Q: What does RPBE on r²SCAN+rVV10 geometries give for an orthorhombic (Pca2_1) ZrO2(111) ferroelectric capacitor with Ru(0001) electrodes at zero bias (6 cation planes thick, hcp Ru strained to fit the film, abrupt single-domain model, polarization counted from cubic fluorite, with 1/2 H added for each outermost cation at its top interface, polarized away from the top interface) (remark: not checked against measurements; includes any change in the interface's reconstruction)?
A: The uncorrected ΔE_H vs. stoichiometric interface and H2 (0 K) is -0.08 eV per H added.